First-principles data

r²SCAN+rVV10 + harmonic transition-state theory on rescaled r²SCAN geometries and vibrations run on TaN in P6̄2m, hexagonal, interstitial F (Fᵢ) diffusion, via kick-out of N by F, along the fastest direction [001], p(HF) = p(H₂) = 1 bar, assuming a dilute solution and no compound formation (remark: not checked against measurements; a lower path may have been missed) finished: log10 P (permeability in atoms/m/s, T = 100 °C) = -64.8, log10 P (permeability in atoms/m/s, T = 400 °C) = -28.0, log10 P (permeability in atoms/m/s, T = 800 °C) = -10.9
DFT (PBEsol) run on (La, Ga) co-substituted perovskite CaTiO₃ (2 La on Ca sites and 2 Ga on Ti sites per 8 formula units), single SQS, zero stress, space group Pm, pseudocubic axes a ≤ b ≤ c (remark: the same calculation in PBEsol on the r2SCAN+rVV10 structure missed its lab check) finished: electronic dielectric constant along a = 5.82, high-frequency dielectric constant along b = 5.81, optical permittivity ε_∞ along c = 5.69
r²SCAN+rVV10 run on (100)-(2×1) Si₀.₅Ge₀.₅ with one F on each dimer atom, etch step (*Ge)2(*SiF)GeF + HF(g) → (*Ge)2GeF2 + *SiHF (HF breaking the Ge-Si dimer bond), 1.22 nm² surface cell (remark: one random arrangement of the alloy) finished: ZPE correction to E_a (from the adsorbed state) = -0.08 eV, change in zero-point energy from the separated reactants to the transition state = 0.00 eV, ZPE contribution to the adsorption energy of the unreacted adsorbed state = 0.08 eV, reaction ZPE change, ΔZPE_rxn (product minus separated reactants) = 0.02 eV
r²SCAN ΔSCF run on amorphous GaZnO_x (Ga/Zn = 5/1), O atom (neighbours Ga at 1.84 Å (which has 4 O), Ga at 1.91 Å (3 O), Ga at 1.96 Å (5 O); 3.35 Å from the defect) at an O vacancy holding one H (charge -1; as H on metal; the missing O was bonded to 3 Ga; nearest metals Ga at 1.6 Å, Ga at 1.8 Å, Ga at 2.1 Å, Ga at 3.4 Å and Ga at 3.4 Å) (remark: not checked against measurements; a learned potential made the glass; metals trap two of the electrons, and in HSE06 such forms are almost never as stable as charge +1; without the cell's charged background, about 0.2 eV higher per unit of positive charge) finished: O 1s XPS binding energy shift vs. the mean over O atoms in the defect-free film = -0.23 eV
PBEsol + Boltzmann transport with a constant mean free path run on ScCu₄Sn in F4̄3m, cubic, structure optimized with r2SCAN (remark: the same calculation in r2SCAN missed its lab check; the lattice has imaginary phonons at 295 K in one or more functionals) finished: apparent carrier concentration from the magnitude of the mean Hall coefficient at 295 K = 2.44 ×10²² cm⁻³, μ_H/λ at 295 K (mean free path λ in nm) = 2.14 cm²/(V s)
r²SCAN+rVV10 run on (2×1) Si(001) with H termination everywhere else, band of the Ge-Cl stretch of Cl bonded to Ge (one mode per cell) at the reacting site before the step Cl* + H* → HCl(g) (with one atom from each of two neighbouring top atoms that aren't dimerised (GeH-Cl and GeH-H); each site atom also has an outer H), cell area 2.4 nm² (remark: not checked against measurements; this method's intensities are noisy on Si and Ge, and weak ones by twofold or more) finished: surface-normal component of the infrared intensity per cell = 18 km/mol
binary-encounter-Bethe (BEB) theory on Hartree-Fock orbitals with an ωB97M-V threshold run on gaseous InMe(O2CH), name: (formato)(methyl)indium (remark: not checked against measurements) finished: k_ion (Maxwellian electrons, k_BT = 2 eV) = 4e-16 m³/s, k_ion (Maxwellian electrons, k_BT = 3 eV) = 2.5e-15 m³/s, k_ion (Maxwellian electrons, k_BT = 5 eV) = 1.4e-14 m³/s, k_ion (Maxwellian electrons, k_BT = 10 eV) = 7.1e-14 m³/s
r2SCAN meta-GGA run on MgO in Fm-3m, vanadium (V, which isn't a vacancy) on Mg's site finished: number of unpaired electrons per defect of charge +3 = 0.0, number of unpaired electrons per defect of charge +2 = 1, number of unpaired electrons per defect of charge +1 = 2, number of unpaired electrons per defect of charge 0 = 3, local magnetic moment on the V atom in charge state +2, within its PAW sphere = 0.97 μB, local magnetic moment on the V atom in charge state +1, within its PAW sphere = 1.83 μB
r²SCAN+rVV10 run on hydroxylated m-HfO₂(1̄11) with 2.3 terminal and 2.3 bridging OH groups per nm², band of the O-H stretch of weakly hydrogen-bonded OH bonded to Hf (the lower in wavenumber of 2 such; one mode per cell) at the reacting site after the step O-H* + HfI4 → O-HfI3* + HI, cell area 1.3 nm² (remark: the product may have lower forms) finished: mean length of the bonds involved in the stretch = 0.967 Å, longitudinal Cartesian force constant between the bonded atoms = 46.5 eV/Å², hydrogen-to-iodine distance in the hydrogen bond = 2.71 Å
LAK on r²SCAN geometries run on amorphous InGaZnO4 (cooled at 3 K/ps), Zn atom (bonded to 4 O; 3.70 Å from the defect) at an O vacancy (charge +2; the missing O was bonded to 1 In, 1 Ga and 2 Zn; nearest metals Zn at 2.2 Å, In at 2.5 Å, Ga at 2.7 Å, Zn at 3.0 Å and In at 3.5 Å) (remark: such values missed their lab check; a learned potential made the glass; includes a lasting rearrangement of the glass) finished: QCC C_Q for Zn-67 = 28.0 MHz
r²SCAN on r²SCAN+rVV10 geometries run on freestanding Hf₀.₅Zr₀.₅O₂ membrane with (112) faces and 12 cation layers, derived from the tetragonal P42/nmc polymorph, indices based on a 3.6 × 3.6 × 5.2 Å unit cell, layered Hf/Zr ordering, bare surfaces (remark: not checked against measurements) finished: bulk energy of the parent phase with respect to monoclinic P21/c bulk = 114.1 meV per cation
rev-vdW-DF2 run on the reaction cyclo[C(CHCH)CCHCHCHCH]* + O* → cyclo[C(CCH)CCHCHCHCH]* + OH* on Ru(10-15) finished: length of the breaking C-H bond in the transition state = 1.49 Å, H-O separation at the saddle point for the nascent bond = 1.29 Å, magnitude of the imaginary vibrational wavenumber at the saddle point, slab kept rigid = 1700 cm^-1, net QTAIM charge on the adsorbate in the transition state = -1.81 e, zero-point vibrational energy correction to the forward reaction barrier = -0.13 eV